Calculations on zirconium nitride fluoride [No. 166] with r2SCAN yield a ratio of bulk modulus to shear modulus of 2.53, a speed of sound (longitudinal) of 6.95 km s⁻¹, a transverse elastic wave velocity v_t of 3.54 km s⁻¹, a mean acoustic wave velocity of 3.96 km s⁻¹, a Debye temperature θ_D of 518 K and a κ_ph,min of 1.5 W/(m·K).
With r2SCAN, we obtain for potassium hexafluoroplatinate [No. 164] a ratio of bulk modulus to shear modulus of 2.04, a speed of sound (longitudinal) of 3.37 km s⁻¹, a transverse elastic wave velocity v_t of 1.83 km s⁻¹, a mean acoustic wave velocity of 2.05 km s⁻¹, a Debye temperature θ_D of 249 K and a κ_ph,min of 0.65 W/(m·K).
With r2SCAN+U, we obtain for MgNi2O4 [I41/a] a ratio of bulk modulus to shear modulus of 2.72, a speed of sound (longitudinal) of 7.33 km s⁻¹, a transverse elastic wave velocity v_t of 3.64 km s⁻¹, a mean acoustic wave velocity of 4.09 km s⁻¹, a Debye temperature θ_D of 566 K and a κ_ph,min of 1.8 W/(m·K).
With r2SCAN, we obtain for Y2B5 [No. 15] (remark: metallic, and in good metals electrons carry most of the heat) a ratio of bulk modulus to shear modulus of 1.39, a speed of sound (longitudinal) of 7.65 km s⁻¹, a transverse elastic wave velocity v_t of 4.63 km s⁻¹, a mean acoustic wave velocity of 5.12 km s⁻¹, a Debye temperature θ_D of 655 K and a κ_ph,min of 1.7 W/(m·K).
Calculations on Ni4Nb2O9 [Pbcn] with r2SCAN+U yield a ratio of bulk modulus to shear modulus of 2.35, a speed of sound (longitudinal) of 6.92 km s⁻¹, a transverse elastic wave velocity v_t of 3.61 km s⁻¹, a mean acoustic wave velocity of 4.04 km s⁻¹, a Debye temperature θ_D of 547 K and a κ_ph,min of 1.6 W/(m·K).
Calculations on NdAu2Si2 [No. 139] with r2SCAN (remark: metallic, and in good metals electrons carry most of the heat) yield a ratio of bulk modulus to shear modulus of 2.20, a speed of sound (longitudinal) of 4.36 km s⁻¹, a transverse elastic wave velocity v_t of 2.32 km s⁻¹, a mean acoustic wave velocity of 2.59 km s⁻¹, a Debye temperature θ_D of 289 K and a κ_ph,min of 0.70 W/(m·K).
Calculations on CaCo6P4 [No. 187] with r2SCAN (remark: metallic, and in good metals electrons carry most of the heat) yield a ratio of bulk modulus to shear modulus of 1.79, a speed of sound (longitudinal) of 7.03 km s⁻¹, a transverse elastic wave velocity v_t of 3.98 km s⁻¹, a mean acoustic wave velocity of 4.42 km s⁻¹, a Debye temperature θ_D of 581 K and a κ_ph,min of 1.6 W/(m·K).
Calculations on Sc2Pd2Ga3 [C2/m] with r2SCAN (remark: metallic, and in good metals electrons carry most of the heat) yield a ratio of bulk modulus to shear modulus of 2.46, a speed of sound (longitudinal) of 5.05 km s⁻¹, a transverse elastic wave velocity v_t of 2.59 km s⁻¹, a mean acoustic wave velocity of 2.90 km s⁻¹, a Debye temperature θ_D of 335 K and a κ_ph,min of 0.86 W/(m·K).
With r2SCAN, we obtain for Y3Cu4B4C3 [No. 139] (remark: metallic, and in good metals electrons carry most of the heat) a ratio of bulk modulus to shear modulus of 1.89, a speed of sound (longitudinal) of 6.61 km s⁻¹, a transverse elastic wave velocity v_t of 3.68 km s⁻¹, a mean acoustic wave velocity of 4.10 km s⁻¹, a Debye temperature θ_D of 532 K and a κ_ph,min of 1.5 W/(m·K).
With r2SCAN, we obtain for AuInCr4S8 [No. 216] a ratio of bulk modulus to shear modulus of 2.53, a speed of sound (longitudinal) of 5.43 km s⁻¹, a transverse elastic wave velocity v_t of 2.76 km s⁻¹, a mean acoustic wave velocity of 3.09 km s⁻¹, a Debye temperature θ_D of 345 K and a κ_ph,min of 0.85 W/(m·K).
With r2SCAN, we obtain for ordered Ta0.8Nb0.2W [No. 123] (remark: metallic, and in good metals electrons carry most of the heat) a ratio of bulk modulus to shear modulus of 3.54, a speed of sound (longitudinal) of 4.51 km s⁻¹, a transverse elastic wave velocity v_t of 2.04 km s⁻¹, a mean acoustic wave velocity of 2.30 km s⁻¹, a Debye temperature θ_D of 268 K and a κ_ph,min of 0.73 W/(m·K).
Calculations on Zr2Ta4Al3C3 [No. 15] with r2SCAN (remark: metallic, and in good metals electrons carry most of the heat) yield a ratio of bulk modulus to shear modulus of 1.51, a speed of sound (longitudinal) of 6.00 km s⁻¹, a transverse elastic wave velocity v_t of 3.56 km s⁻¹, a mean acoustic wave velocity of 3.95 km s⁻¹, a Debye temperature θ_D of 475 K and a κ_ph,min of 1.2 W/(m·K).
With r2SCAN, we obtain for CaMg8Al4 [No. 139] (remark: metallic, and in good metals electrons carry most of the heat) a ratio of bulk modulus to shear modulus of 1.69, a speed of sound (longitudinal) of 6.53 km s⁻¹, a transverse elastic wave velocity v_t of 3.76 km s⁻¹, a mean acoustic wave velocity of 4.17 km s⁻¹, a Debye temperature θ_D of 447 K and a κ_ph,min of 1.0 W/(m·K).
Calculations on Ge4Te9 [No. 29] with r2SCAN+rVV10 yield a ratio of bulk modulus to shear modulus of 1.53, a speed of sound (longitudinal) of 2.26 km s⁻¹, a transverse elastic wave velocity v_t of 1.33 km s⁻¹, a mean acoustic wave velocity of 1.48 km s⁻¹, a Debye temperature θ_D of 134 K and a κ_ph,min of 0.25 W/(m·K).
Calculations on LaY2Se4 [No. 63] with r2SCAN+rVV10 (remark: metallic, and in good metals electrons carry most of the heat) yield a ratio of bulk modulus to shear modulus of 2.13, a speed of sound (longitudinal) of 4.46 km s⁻¹, a transverse elastic wave velocity v_t of 2.40 km s⁻¹, a mean acoustic wave velocity of 2.67 km s⁻¹, a Debye temperature θ_D of 266 K and a κ_ph,min of 0.57 W/(m·K).
Calculations on Y2BiIrO8 [No. 65] with r2SCAN yield a ratio of bulk modulus to shear modulus of 2.35, a speed of sound (longitudinal) of 5.91 km s⁻¹, a transverse elastic wave velocity v_t of 3.08 km s⁻¹, a mean acoustic wave velocity of 3.44 km s⁻¹, a Debye temperature θ_D of 429 K and a κ_ph,min of 1.2 W/(m·K).
Calculations on CoRh6Pt [No. 12] with r2SCAN (remark: metallic, and in good metals electrons carry most of the heat) yield a ratio of bulk modulus to shear modulus of 2.00, a speed of sound (longitudinal) of 5.74 km s⁻¹, a transverse elastic wave velocity v_t of 3.14 km s⁻¹, a mean acoustic wave velocity of 3.50 km s⁻¹, a Debye temperature θ_D of 436 K and a κ_ph,min of 1.2 W/(m·K).
Calculations on phosphoryl nitride [No. 1] with r2SCAN yield a ratio of bulk modulus to shear modulus of 0.98, a speed of sound (longitudinal) of 7.07 km s⁻¹, a transverse elastic wave velocity v_t of 4.65 km s⁻¹, a mean acoustic wave velocity of 5.09 km s⁻¹, a Debye temperature θ_D of 654 K and a κ_ph,min of 1.7 W/(m·K).
Calculations on NaFeAlH6 [No. 149] with r2SCAN yield a ratio of bulk modulus to shear modulus of 1.83, a speed of sound (longitudinal) of 6.19 km s⁻¹, a transverse elastic wave velocity v_t of 3.48 km s⁻¹, a mean acoustic wave velocity of 3.87 km s⁻¹, a Debye temperature θ_D of 557 K and a κ_ph,min of 1.7 W/(m·K).
With r2SCAN, we obtain for MnTiN2 [No. 141] (remark: metallic, and in good metals electrons carry most of the heat) a ratio of bulk modulus to shear modulus of 1.56, a speed of sound (longitudinal) of 8.45 km s⁻¹, a transverse elastic wave velocity v_t of 4.97 km s⁻¹, a mean acoustic wave velocity of 5.51 km s⁻¹, a Debye temperature θ_D of 773 K and a κ_ph,min of 2.3 W/(m·K).
Calculations on Ca2Cu3AgGa4 [No. 115] with r2SCAN (remark: metallic, and in good metals electrons carry most of the heat) yield a ratio of bulk modulus to shear modulus of 2.97, a speed of sound (longitudinal) of 4.30 km s⁻¹, a transverse elastic wave velocity v_t of 2.07 km s⁻¹, a mean acoustic wave velocity of 2.33 km s⁻¹, a Debye temperature θ_D of 264 K and a κ_ph,min of 0.68 W/(m·K).
With r2SCAN, we obtain for ScTi2Fe3 [No. 123] (remark: metallic, and in good metals electrons carry most of the heat) a ratio of bulk modulus to shear modulus of 2.51, a speed of sound (longitudinal) of 4.86 km s⁻¹, a transverse elastic wave velocity v_t of 2.48 km s⁻¹, a mean acoustic wave velocity of 2.78 km s⁻¹, a Debye temperature θ_D of 338 K and a κ_ph,min of 0.91 W/(m·K).
Calculations on Li3NbO4 [Pmn21] with r2SCAN yield a ratio of bulk modulus to shear modulus of 2.07, a speed of sound (longitudinal) of 5.61 km s⁻¹, a transverse elastic wave velocity v_t of 3.04 km s⁻¹, a mean acoustic wave velocity of 3.39 km s⁻¹, a Debye temperature θ_D of 452 K and a κ_ph,min of 1.3 W/(m·K).
With r2SCAN, we obtain for LaYCo [No. 8] (remark: metallic, and in good metals electrons carry most of the heat) a ratio of bulk modulus to shear modulus of 2.00, a speed of sound (longitudinal) of 3.27 km s⁻¹, a transverse elastic wave velocity v_t of 1.79 km s⁻¹, a mean acoustic wave velocity of 2.00 km s⁻¹, a Debye temperature θ_D of 199 K and a κ_ph,min of 0.43 W/(m·K).